According to ωB97X-D3(BJ), gaseous SnMe3(NCO) (name: (isocyanato)trimethyltin) has a stockholder (Hirshfeld) charge on Sn of 0.62 e, a charge per CH3 ligand (Hirshfeld) of -0.09 e and a Hirshfeld charge on the isocyanato ligand of -0.36 e.
At the GGA-PBEsol level, wurtzite-type GaN with lanthanum substituted on 8.33% of the cation sites ((0001) growth plane, -3% biaxial strain, disorder represented by a single quasi-random Ga$_{44}$La$_{4}$N$_{48}$ supercell) (remark: not checked against measurements) shows a k$_{t}$^2 of 0.7 %.
According to HSE06-D3(BJ)//r2SCAN+rVV10, an inhibitor layer of (diethylamino)trimethylsilane (bound by SiMe3(NEt2) + H* → SiC3H9* + C4H11N) on amorphous SiO2 with 4.1 OH per nm² (1.45 nm² cell) (remark: r2SCAN+rVV10 missed its lab check on layers' densities and losses; one patch of a glass that a learned potential made; the slab has a lower form) has a saturation packing density, limited by available sites or by a loss of over 0.5 eV in energy gain relative to the first molecule of 2.8 molecules per nm².
According to rev-vdW-DF2, HCl adsorbed on Al-terminated theta-CuAl$_{2}$(001) (remark: this method missed its lab check; some starts fell apart, so it may be short-lived) has an energy of adsorption (negative = exothermic) of -0.23 eV.
At the r2SCAN+rVV10 level, P on N's site in free-standing monolayer h-BN (remark: depends on the cell's size; a lower bound, as the guest's own compounds aren't counted; not checked against measurements) shows a formation energy in the neutral charge state in the B-rich limit, with P referenced to black P of 1.48 eV and a formation energy in the neutral charge state in the N-rich limit, with P referenced to black P of 4.17 eV.
At the scalar-relativistic CCSD(T) level, a single gas-phase pair of neutral Mg and Ar atoms (lowest-energy state found, with respect to the isolated atoms) (remark: not checked against measurements) shows an interaction energy at a separation of 0.9 Å of 94.51 eV, an interaction energy at a separation of 1 Å of 67.78 eV, an interaction energy at a separation of 1.1 Å of 48.41 eV, an interaction energy at a separation of 1.2 Å of 33.90 eV, an interaction energy at a separation of 1.3 Å of 23.38 eV and an interaction energy at a separation of 1.4 Å of 16.04 eV.
At the DFT-LDA level, polar orthorhombic HfO$_{2}$ (space group Pca2_1) with 3.12% of the cations replaced by Gd and 3.12% by Nb (unstressed, disorder represented by a single Hf$_{30}$GdNbO$_{64}$ quasirandom cell) (remark: not checked against measurements; 4f levels left out) shows a theoretical VBM–CBM gap (counting any defect levels) of 3.1 eV.
At the scalar-relativistic Hartree-Fock level, a single gas-phase pair of neutral Li and Co atoms (lowest-energy state found, with respect to the isolated atoms) (remark: not checked against measurements) shows an interaction energy at a separation of 0.07 Å of 10052.8 eV, an interaction energy at a separation of 0.1 Å of 5909.3 eV, an interaction energy at a separation of 0.125 Å of 4144.2 eV, an interaction energy at a separation of 0.15 Å of 3046.7 eV, an interaction energy at a separation of 0.2 Å of 1776.5 eV and an interaction energy at a separation of 0.25 Å of 1098.2 eV.
At the r2SCAN+rVV10//rev-vdW-DF2 level, the reaction Ni(CH2CHCH)(Cp)* → Ni(Cp)* + CH2CHCH* on Al/Ni-terminated NiAl(110) (remark: this method puts whole depositions too far uphill) shows an energy of reaction with all species adsorbed separately of -0.28 eV.
According to PBEsol on rescaled r2SCAN geometries, an excess nitrogen atom in a-Ta$_{4}$N$_{5}$ (in one cell, at the most stable site, with nearby atoms Ta 2.11, Ta 2.15, Ta 2.17, Ta 2.19, Ta 2.32 Å away, without zero-point energy) (remark: not checked against measurements; the glass itself settled at a site, which makes this unsure; a most stable site has a host atom moved to another place, and a lower one may have been missed; a learned potential made the glass) has an incorporation energy per atom at the most stable site (N$_{2}$ gas reference) of -1.89 eV.
At the HSE level, titanium on the gallium site (Ti$_{Ga}$) in wurtzite gallium nitride (P6$_{3}$mc, hexagonal) (charge 0, spin 1/2, about Cs symmetry, nucleus: N with 3 Ga at 1.93 to 1.96 Å and 1 Ti at 1.99 Å, 1.99 Å from the atom with the most spin) shows a ¹⁴N HFC principal value A$_{ii}$ (lowest in magnitude) of -3.07 MHz, a principal component of A(¹⁴N) with the second-largest magnitude of -3.73 MHz, a principal ¹⁴N hyperfine coupling constant of largest magnitude of -4.30 MHz and a core-polarization contribution to the ¹⁴N isotropic hyperfine coupling constant of 0.64 MHz.
At the HSE06 on r2SCAN geometries level, a Ga atom (bonded to 5 O; 3.50 Å from the defect) at an O vacancy (charge 0; the missing O was bonded to 1 In, 1 Ga and 1 Zn; nearest metals Ga at 1.5 Å, Zn at 1.8 Å, In at 1.8 Å, In at 3.4 Å and Zn at 3.4 Å) in amorphous InGaZnO4 (cooled at 3 K/ps) (remark: such values missed their lab check; a learned potential made the glass) shows a ⁷¹Ga C_Q of 22.6 MHz.
At the RPBE + dilute-defect thermodynamics with r2SCAN vibrations level, antisite zirconium on the aluminum sublattice (Zr$_{Al}$) in zirconium trialuminide (I4/mmm, tetragonal) (D0_23 structure, Wyckoff multiplicity 4, site symmetry -4m2) (remark: not checked against measurements) shows a log10 of the equilibrium defect concentration per lattice site at 400 °C in the stoichiometric crystal of -12.7, a log10 of the equilibrium defect site fraction (per lattice site) at 400 °C, 0.2 at.% Al excess of -22.3 and a log10 of the equilibrium defect site fraction (per lattice site) at 400 °C, 0.2 at.% Zr excess of -4.9.
At the LAK on r2SCAN geometries level, InGaZnO4 (R3m) with Sn on 11.1% of the Ga sites (1.4×10²¹ cm⁻³) (crystal with Ga and Zn in separate layers, periodic array of neutral dopants, at the undoped r2SCAN lattice, no spin-orbit coupling) (remark: the same calculation in HSE06 missed its lab check) shows an E$_{F}$ relative to the VB edge of 3.119 eV, a blue shift of the absorption edge of 1.152 eV, an electron optical mass of 0.471 mₑ and an unscreened plasma energy ħω_p of 2.00 eV.
According to ωB97M-V//PBE0-D3(BJ), the gas-phase reaction Hf(MeCp)2Me(OMe) + NH3 → Hf(MeCp)2Me(NH2) + MeOH (remark: not checked against measurements) has a ΔH_298K for the reaction of 62.0 kJ/mol, a Gibbs energy change on reaction at 298 K and 1 bar of 59 kJ/mol, a Gibbs energy change on reaction at 500 K and 1 bar of 55 kJ/mol and a Gibbs energy change on reaction at 700 K and 1 bar of 50 kJ/mol.
According to r²SCAN, an O atom (bonded to 3 In and 1 Zn; 3.38 Å from the defect) at interstitial H (charge -1; as a hydroxyl; nearest metals In at 2.5 Å, Zn at 2.6 Å, In at 2.7 Å, In at 2.9 Å and In at 2.9 Å) in amorphous ternary oxide containing indium and zinc in a mole ratio of 2 to 1 (remark: not checked against measurements; a learned potential made the glass; it may ionize in a larger cell; metals trap two of the electrons, and in HSE06 such forms are almost never as stable as charge +1; includes a lasting rearrangement of the glass; without the cell's charged background, about 0.2 eV higher per unit of positive charge; with the core hole its sign may differ) has an O 1s BE shift (initial state only) vs. mean O BE of the defect-free film of -0.25 eV and a change in the atom's initial-state O 1s binding energy on introducing the defect of -0.25 eV.
According to a collision-limit estimate on ωB97M(2)//PBE0-D3(BJ), the gas-phase reaction Ru(EtCp)Me(CO)2 → Ru(EtCp)(CO)2 + Me (remark: not checked against measurements) has a log10 of the upper-bound first-order rate constant (s⁻¹) in the high-pressure limit at 200 °C of -8.4, a log10 of the upper-bound first-order rate constant (s⁻¹) in the high-pressure limit at 300 °C of -3.7 and a log10 of the upper-bound first-order rate constant (s⁻¹) in the high-pressure limit at 400 °C of -0.4.
At the r2SCAN+rVV10 level, the band of the antisymmetric deformation of CH3 bonded to Si (mixed with the umbrella of CH3 bonded to N; 6 modes per cell) at the reacting site after the step SiMe3(NMe2) → SiMe3* + NMe2* on clean p(2×2)-reconstructed Si(100) surface with asymmetric dimers (cell area 1.2 nm²) (remark: the product may have lower forms) shows an intensity-weighted harmonic frequency ΣI_iω_i/ΣI_i of 1433 cm⁻¹ and a harmonic wavenumber after deuteration (H → D) of 1034 cm⁻¹.
At the HSE level, N_O in amorphous In-Ga-Zn-O (In:Ga:Zn = 3:2:1) (oxygen site, original nearest neighbors: Ga 1.84 Å, In 2.08 Å, In 2.11 Å) (remark: a learned potential made the glass; not checked against measurements, and a related check on crystals missed; a single hole may be bound too weakly; one site in one model) shows a donor ionization energy (+1/0) of 0.52 eV, a charge-state transition level (0/−1) under the CBM of 0.20 eV, a charge-state transition level (+1/0) referenced to the VBM of 1.94 eV and an acceptor ionization energy (0/−1) of 2.26 eV.
At the PBEsol ΔSCF on r2SCAN+rVV10 geometries level, a C atom (in CH4, which has no bond to the surface; bonded to 4 H) of reacted AlMe2(OiPr) (split into C4H10AlO (on Ru) and CH4 (with H from the slab, with no bond to the surface)) on H-covered Ru(0001) (θ = 1 ML, fcc sites) (0.99 nm⁻² coverage) (remark: not checked against measurements; other products may be lower; the hole is probably overscreened in this small cell) shows a C 1s XPS chemical shift from C bound to 3 H and one Al in gas-phase (CH3)2AlOCH(CH3)2, with the work function of the surface before adsorption added of -0.11 eV.
According to DD-RSH-CAM, the platinum interstitial (Pt$_{i}$) in rhombohedral lanthanum aluminate (R-3c, rhombohedral) (remark: a lower state may be missing; a further charge may be stable; a charge may not be stable; the carriers may be the host's own; this method missed its lab check) has an upper limit of the stable charge-state range of 4 e.
At the HSE level, Sn$_{6}$Ru$_{4}$Y (I-42m, tetragonal) (structure optimized with r2SCAN) shows a ⟨v$_{F}$⟩ of 2.03 ×10⁵ m/s.
At the transition-state theory on r2SCAN+rVV10 level, (ethylcyclopentadienyl)(pyrrolyl)ruthenium adsorbed on TiN(111) with θ(O) = 1 at the next N sites and θ(H) = 1/3 on top of the O (10 Pa gas pressure, 0.93 nm² cell) (remark: not checked against measurements) shows a log10 of the equilibrium site occupancy (fraction of sites) by the intact molecule at 250 °C, neglecting reactions of -2.2.
According to LAK + Boltzmann transport with a constant mean free path, BiPd (P2$_{1}$/c, monoclinic) (crystal structure from r2SCAN, cell edges a, c, b in order of increasing length) (remark: the same calculation in r2SCAN missed its lab check) has a directional mean of the ordinary Hall coefficient for ω$_{cτ}$ ≪ 1 at 295 K (R$_{H}$ < 0 for electrons) of 0.398 ×10⁻¹⁰ m³/C.